First-principles data

1. amorphous In-Ga-Zn-O (In:Ga:Zn = 10:1:1), O atom (bonded to 4 In at 2.11 to 2.31 Å), quenched structure 6, no defects: r2SCAN with semicore states (remark: such values missed their lab check; a learned potential made the glass) NQCC C_Q for ¹⁷O -2.07 MHz
2. amorphous In-Zn oxide (In:Zn = 1:2), O atom (bonded to 1 In and 3 Zn; 3.58 Å from the defect) at an O vacancy (charge 0; the missing O was bonded to 2 In and 2 Zn; nearest metals In at 1.7 Å, Zn at 2.1 Å, Zn at 2.4 Å, In at 2.6 Å and Zn at 3.2 Å): LAK on r2SCAN geometries (remark: such values missed their lab check; a learned potential made the glass; it may ionize in a larger cell) NQCC C_Q for ¹⁷O -2.04 MHz
3. antipolar Pbca phase of HfO₂ with La substituted on 6.25% of the cation sites and 1.56% of the O sites vacant for charge compensation, in-plane cell vectors of the polar phase's (111) plane scaled by -3% biaxial strain, own orientation of lowest energy, one special quasi-random Hf₃₀La₂O₆₃ cell: HSE06 on r2SCAN+rVV10 geometries (remark: not checked against measurements) energy relative to the polar orthorhombic Pca2_1 film 5.5 meV per formula unit
4. amorphous InGaZnO₄ cooled from the melt at 270 K/ps, interstitial H (charge 0; as H on metal; nearest metals Zn at 1.8 Å, In at 2.1 Å, In at 2.7 Å, Ga at 3.2 Å and In at 3.5 Å): HSE06 hybrid DFT (remark: not checked against measurements; a learned potential made the glass; the structure isn't a minimum in HSE06) −U/2 with U = E(q+1) + E(q−1) − 2E(q), positive if this form is never stable, counting only the hydride at -1 2.38 eV
5. tetragonal P42/nmc ZrO₂ in which N replaces 1.56% and Cl replaces 1.56% of the anions, Zr₃₂O₆₂NCl cell at its equilibrium lattice parameters: HSE06 on r2SCAN+rVV10 geometries (remark: the same calculation in r2SCAN+rVV10 missed its lab check) relative energy (polar Pca2_1 phase = 0) 38.6 meV per formula unit
6. Al-Sc compound Al₃Sc (Pm3̄m, cubic), boron atoms inserted at random interstitial positions, c = 2.9/100 per lattice site: DFT (PBEsol) minimum B–B nearest-neighbor distance 3.09 Å, closest B···Sc contact 2.18 Å, closest B···Al contact 2.06 Å, minimum Sc–Sc nearest-neighbor distance 3.87 Å, closest Sc···Al contact 2.76 Å, minimum Al–Al nearest-neighbor distance 2.80 Å
7. reactant adduct in the vapor-phase protolysis step Al(CH₃)Cl₂ + HCl → AlCl₃ + CH₄, spin singlet: ωB97X-D3(BJ) Al–C distance (bond broken in the reaction) 1.93 Å, Mayer bond order for the aluminum–carbon bond that undergoes cleavage in the reaction 1.12, H–Cl distance (bond broken in the reaction) 1.29 Å, Mayer bond order for the hydrogen–chlorine bond that undergoes cleavage in the reaction 0.93, r_Al–Cl (bond formed during the reaction) 2.58 Å, Mayer bond order of the Al–Cl bond formed in the reaction 0.35
8. titanium silicide TiSi (Pnma, orthorhombic), bromine trapped by the titanium vacancy, Br adjacent to 4 Si and 4 Ti, with off-site displacement of host Si: r2SCAN+rVV10 on rescaled r2SCAN geometries (remark: not checked against measurements; the lowest interstitial has a host atom off its site, which may take a high barrier to reach; in the undisturbed crystal it would dissolve less, bind to vacancies more strongly and perhaps move faster; the small cell strains the interstitial, raising its energy) E_b of interstitial Br to the vacancy (no ZPE, E_b > 0 for attraction) 4.79 eV, energy released when the vacancy captures an interstitial Br atom (positive if exothermic, with r²SCAN zero-point correction) 4.79 eV
9. initially bare ZrN(100), after adsorbing 19.1 F per nm², removal of one surface atom as ZrF(g), 0.84 nm² cell: rev-vdW-DF2//r2SCAN+rVV10 (remark: not checked against measurements; a rebuilt layer, which a real surface needn't reach; an upper bound; the slab may be too thin) removal energy at the easiest site found, with any ligands taken from the surface 10.04 eV
10. (101) surface of α-cristobalite SiO₂ with a single-silanol density of 4.9 nm⁻², C atom (in C2H7GaN; bonded to 2 H, C and Ga) of the adsorbed product of the step O-GaEt2* + NH3 → O-GaEt(NH2)* + C2H6 (earlier: GaEt3 binds at O-H and loses Et as C2H6), surface coverage 0.61 nm⁻²: PBEsol ΔSCF on r2SCAN+rVV10 geometries (remark: its lab check passed, but had no case like this; the product may have lower forms) C 1s BE (vs. E_vac of the adsorbate-free surface, one-point calibration to experiment) 290.05 eV
11. surface-hydroxylated m-HfO₂(001) (7.6 OH_br/nm²), surface Hf atom (bonded to 6 O, and to Cl of the adsorbate; 1.1 Å below the adsorbate-free surface's top heavy atom) beside the adsorbed product of the step O-H* + O-HfCl3* → (O)2HfCl2* + HCl (earlier: HfCl4 binds at O-H and loses Cl as HCl), surface coverage 0.95 nm⁻²: r2SCAN ΔSCF on r2SCAN+rVV10 geometries (remark: its lab check passed, but had no case like this; its calibration, in a metal, may not carry over; the product may have lower forms; less sure for a transition metal in a compound) Hf 4f7/2 BE (vs. E_vac of the adsorbate-free surface, one-point calibration to experiment) 21.85 eV
12. the reaction SiHN(CH3)2* → N(CH3)2* + SiH* on Mo/Si-terminated tetragonal MoSi2(110): r2SCAN+rVV10//rev-vdW-DF2 (remark: the same calculation in rev-vdW-DF2 missed its lab check) forward barrier E_a,fwd, referenced to the adsorbed reactant 0.74 eV
13. amorphous In-Ga-Zn-O (In:Ga:Zn = 2:1:3), O atom (bonded to 1 In and 3 Zn at 1.93 to 2.21 Å), quenched structure 6, no defects: r2SCAN with semicore states (remark: such values missed their lab check; a learned potential made the glass) NQCC C_Q for ¹⁷O 3.84 MHz
14. CH₃C(CH₂)NH₂(ads) on NiAl(100) with Al termination: RPBE//rev-vdW-DF2 (remark: the same calculation in rev-vdW-DF2 missed its lab check) adsorption energy ΔE_ads (exothermic negative) -1.59 eV, formation energy taking CH₄(g), NH₃(g) and H₂(g) as reference states 2.06 eV
15. polar orthorhombic (Pca21) Hf0.5Zr0.5O2 with Ga on 12.5% of the cation sites and compensating vacancies on 3.12% of the O sites, clamped to the polar phase's (001) plane at 0% biaxial strain, in its own lowest orientation, one quasi-random Hf14Zr14Ga4O62 cell: HSE06 on r2SCAN+rVV10 geometries (remark: not checked against measurements) shift of the highest occupied level from its position in the polar Pca2_1 film, using anion alignment 0.00 eV, conduction band edge relative to that of the polar Pca21 film, with levels aligned at the anions 0.00 eV
16. hydroxylated α-Al2O3(0001), with 15.3 bridging OH per nm², C atom (in a molecule with no bond to the surface; bonded to 2 H and 2 C; one of 2 alike) of intact adsorbed BuNH2, coverage 0.73 per nm²: PBEsol ΔSCF on r2SCAN+rVV10 geometries C 1s BE (vs. E_vac of the adsorbate-free surface, one-point calibration to experiment) 289.58 eV
17. hexagonal La2O3 (P-3m1), Ge on La's site, net spin 0 μB at charge +1 and 1 μB at charge 0: HSE06 hybrid DFT (remark: one charge is never the lowest (negative U); the host also self-traps holes; from an extrapolated curve; such barriers missed their lab check, and real ones can be far lower) Marcus-theory energy barrier to hole capture, initial charge 0 0.69 eV
18. gallium phosphide GaP, (Te_{P}–Hᵢ) defect complex, most stable geometry for each charge state: DD-r2SCAN (remark: not checked against measurements) relaxation volume in charge state 0 18.0 Å3, formation energy sensitivity to equibiaxial tensile strain in the (001) plane for the defect with charge 0, ∂E_form/∂ε -117 meV/%, dE_f/dε (uniaxial stress ∥ [110], tensile ε > 0, q = 0) -57 meV/%
19. MgZnO₂ (Pmc2₁) with 6.25% W substitution for Zn (1.3×10²¹ cm⁻³), ordered alloy, periodic array of neutral dopants, at the undoped r2SCAN lattice, site symmetry 1, no spin-orbit coupling: r2SCAN meta-GGA (remark: not checked against measurements; another form is close in energy, and other methods may prefer it; the conduction band edge is ill-defined) doping-induced shift of the lowest level of the split conduction band edge (minority spin) -0.800 eV, spectral weight of the lowest level of the split conduction band edge (minority spin) 45 %, ΔE_CBM (doped − undoped, 2nd-lowest sublevel, minority spin) 0.549 eV, minority-spin spectral weight of the second-lowest level of the split conduction band edge 48 %
20. near-interface V_O–H defect in the m-HfO₂(001)/a-SiO₂ stack, located in the monoclinic-phase HfO₂, 0.7 Å off interface #1: r2SCAN meta-GGA (remark: one site in one model; includes a wider rearrangement of the stack; its rebonding leaves an atom further out short of a bond; the same calculation in HSE06 missed its lab check) thermodynamic transition level ε(+1/-1) referenced to the valence band maximum of monoclinic HfO₂ 3.91 eV
21. aqueous oxidation of the Ge-Ge bond of GeH2-Ge on an edge of a ten-atom cage cut from germanium and capped with H, as on a (100) face (a cluster model of germanium) by H2O2, oxidation by a one-step mechanism, 1 mol dm⁻³ etchant, 3 explicit water molecules added: LC-ωPBE-D3(BJ)/SMD//B3LYP-D4 (remark: this method missed its lab check; the change with temperature is unreliable; B3LYP-D4 and ωB97M-V disagree, so the saddle may be misplaced; ωB97M-V's barriers for Ge and SiGe are far above those from measured etch rates) lg(k/s⁻¹) per bond from Eyring theory at 80 °C and c(etchant) = 1 mol/L -18.8
22. oxidative reaction of CH3C(O)OOH with the Si–Si linkage of the silicon model cluster SiF₃–SiH₂SiH₃ in aqueous medium, stepwise oxidation mechanism, 3 additional explicit waters, etchant concentration 1 mol/L: PBE0-D3(BJ)/SMD//B3LYP-D4 (remark: this method missed its lab check) free energy of the pre-reaction complex with respect to the isolated reactants at 25 °C 28.3 kJ mol⁻¹, Gibbs energy of activation for TS1 measured from the separated reactants (Si-O formation and H transfer, 25 °C) 32.0 kJ mol⁻¹, Gibbs free energy of the intermediate (adduct) relative to the separated reactants at 25 °C 21.9 kJ mol⁻¹, Gibbs free energy of TS2 relative to separated reactants (formation of 2 Si–O bonds, Si–Si and O–O cleavage, 25 °C) 34.7 kJ mol⁻¹, Gibbs free energy of the product complex relative to the separated reactants at 25 °C -496.6 kJ mol⁻¹
23. gaseous SF4Br, name: bromotetrafluorosulfur: binary-encounter-Bethe (BEB) theory on G0W0 levels//ωB97X-D3(BJ) (remark: not checked against measurements; a species has a lower, rearranged form) electron-impact ionization rate constant (Maxwellian EEDF, T_e = 2 eV) 9.4e-17 m³/s, electron-impact ionization rate constant (Maxwellian EEDF, T_e = 3 eV) 1e-15 m³/s, electron-impact ionization rate constant (Maxwellian EEDF, T_e = 5 eV) 8.9e-15 m³/s, electron-impact ionization rate constant (Maxwellian EEDF, T_e = 10 eV) 5.7e-14 m³/s
24. an In vacancy near the interface of Al2O3 on In0.5Ga0.5As(110), 2.6 Å into the In0.5Ga0.5As from interface 2, the lower (110) face of In0.5Ga0.5As against Al2O3, at a site bonded to 4 As: HSE06 hybrid DFT (remark: one site in one model; one charge is only metastable; includes a wider rearrangement of the stack; the defect moves or rebonds away from this site; not converged with the cell's size; a charge may be bound only by the small cell; an unsure charge correction; this method missed its lab check; includes rebonding) configuration coordinate displacement ΔQ for the -1/-3 transition 10.6 amu^½ Å